Calculated properties

- RbCoVCl6 [C2]: HSE06 theoretical smallest valence-to-conduction band separation at the same k-point 3.03 eV